crystal  symmetry  theory  11 component of the elastic stiffness tensor in Voigt notation [GPa]  12 component of the elastic stiffness tensor in Voigt notation [GPa]  13 component of the elastic stiffness tensor in Voigt notation [GPa]  22 component of the elastic stiffness tensor in Voigt notation [GPa]  23 component of the elastic stiffness tensor in Voigt notation [GPa]  33 component of the elastic stiffness tensor in Voigt notation [GPa]
Ga1 Zn3 Zr3  Imm2  DFT (r2SCAN)  158  83.0  78.3  215  58.7  216